gas-phase reaction TiCp(OMe)3 + HF → TiCpF(OMe)2 + MeOH / transition-state theory on ωB97M-V//PBE0-D3(BJ) (remark: not checked against measurements; the reactants first form a complex; the barrier from the reactants' complex may be much higher) / log10 of the effective first-order rate constant in s⁻¹ for 100 Pa of coreactant at 200 °C: 3.2 / log10 of the effective first-order rate constant in s⁻¹ for 100 Pa of coreactant at 300 °C: 3.0 / log10 of the effective first-order rate constant in s⁻¹ for 100 Pa of coreactant at 400 °C: 2.8
gas-phase reaction Ta(OMe)5 + H2S → Ta(OMe)4(SH) + MeOH / transition-state theory on PBE0-D3(BJ) (remark: not checked against measurements; the saddle lies below the separated products; the barrier from the reactants' complex may be much higher) / log10 of the effective first-order rate constant in s⁻¹ for 100 Pa of coreactant at 200 °C: 1.9 / log10 of the effective first-order rate constant in s⁻¹ for 100 Pa of coreactant at 300 °C: 1.9 / log10 of the effective first-order rate constant in s⁻¹ for 100 Pa of coreactant at 400 °C: 1.9
gas-phase reaction Ga(NMe2)3 + H2S → Ga(NMe2)2(SH) + HNMe2 / transition-state theory on r2SCAN-D4//PBE0-D3(BJ) (remark: not checked against measurements; the reactants first form a complex; the barrier from the reactants' complex may be much higher) / log10 of the effective first-order rate constant in s⁻¹ for 100 Pa of coreactant at 200 °C: 4.0 / log10 of the effective first-order rate constant in s⁻¹ for 100 Pa of coreactant at 300 °C: 3.7 / log10 of the effective first-order rate constant in s⁻¹ for 100 Pa of coreactant at 400 °C: 3.5
gas-phase reaction Zr(MeCp)2Me(OMe) + NH3 → Zr(MeCp)Me(NH2)(OMe) + MeCpH / transition-state theory on ωB97M(2)//PBE0-D3(BJ) (remark: not checked against measurements; the barrier from the reactants' complex may be much higher) / log10 of the effective first-order rate constant in s⁻¹ for 100 Pa of coreactant at 200 °C: -14.4 / log10 of the effective first-order rate constant in s⁻¹ for 100 Pa of coreactant at 300 °C: -11.5 / log10 of the effective first-order rate constant in s⁻¹ for 100 Pa of coreactant at 400 °C: -9.4
gas-phase reaction SiMe3(OEt) + NH3 → SiMe3(NH2) + EtOH / transition-state theory on ωB97M-V//PBE0-D3(BJ) (remark: not checked against measurements; the barrier from the reactants' complex may be much higher) / log10 of the effective first-order rate constant in s⁻¹ for 100 Pa of coreactant at 200 °C: -14.1 / log10 of the effective first-order rate constant in s⁻¹ for 100 Pa of coreactant at 300 °C: -11.3 / log10 of the effective first-order rate constant in s⁻¹ for 100 Pa of coreactant at 400 °C: -9.3
gas-phase reaction Ru(EtCp)2 + NH3 → Ru(EtCp)(NH2) + EtCpH / transition-state theory on CCSD(T)//PBE0-D3(BJ) (remark: not checked against measurements; the saddle lies below the separated products; the barrier from the reactants' complex may be much higher) / log10 of the effective first-order rate constant in s⁻¹ for 100 Pa of coreactant at 200 °C: -23.8 / log10 of the effective first-order rate constant in s⁻¹ for 100 Pa of coreactant at 300 °C: -18.6 / log10 of the effective first-order rate constant in s⁻¹ for 100 Pa of coreactant at 400 °C: -15.4
gas-phase reaction TeI2 + H2O → TeI(OH) + HI / transition-state theory on r2SCAN-D4//PBE0-D3(BJ) (remark: not checked against measurements; the barrier from the reactants' complex may be much higher) / log10 of the effective first-order rate constant in s⁻¹ for 100 Pa of coreactant at 200 °C: -11.2 / log10 of the effective first-order rate constant in s⁻¹ for 100 Pa of coreactant at 300 °C: -8.8 / log10 of the effective first-order rate constant in s⁻¹ for 100 Pa of coreactant at 400 °C: -7.1
gas-phase reaction TiBr4 + NH3 → TiBr3(NH2) + HBr / transition-state theory on PBE0-D3(BJ) (remark: not checked against measurements; the barrier from the reactants' complex may be much higher) / log10 of the effective first-order rate constant in s⁻¹ for 100 Pa of coreactant at 200 °C: -4.3 / log10 of the effective first-order rate constant in s⁻¹ for 100 Pa of coreactant at 300 °C: -3.0 / log10 of the effective first-order rate constant in s⁻¹ for 100 Pa of coreactant at 400 °C: -2.0
gas-phase reaction In(OEt)3 + H2O → In(OH)(OEt)2 + EtOH / transition-state theory on r2SCAN-D4//PBE0-D3(BJ) (remark: not checked against measurements; the saddle lies below the separated products; the reactants first form a complex; the barrier from the reactants' complex may be much higher) / log10 of the effective first-order rate constant in s⁻¹ for 100 Pa of coreactant at 400 °C: 6.7
gas-phase reaction TiEt4 + NH3 → TiEt3(NH2) + C2H6 / transition-state theory on PBE0-D3(BJ) (remark: not checked against measurements; the barrier from the reactants' complex may be much higher) / log10 of the effective first-order rate constant in s⁻¹ for 100 Pa of coreactant at 200 °C: -3.5 / log10 of the effective first-order rate constant in s⁻¹ for 100 Pa of coreactant at 300 °C: -2.6 / log10 of the effective first-order rate constant in s⁻¹ for 100 Pa of coreactant at 400 °C: -2.0
gas-phase reaction IrF3 + H2 → IrHF2 + HF / transition-state theory on PBE0-D3(BJ) (remark: not checked against measurements; oxidative addition wasn't searched) / log10 of the effective first-order rate constant in s⁻¹ for 100 Pa of coreactant at 200 °C: 3.5 / log10 of the effective first-order rate constant in s⁻¹ for 100 Pa of coreactant at 300 °C: 3.6 / log10 of the effective first-order rate constant in s⁻¹ for 100 Pa of coreactant at 400 °C: 3.6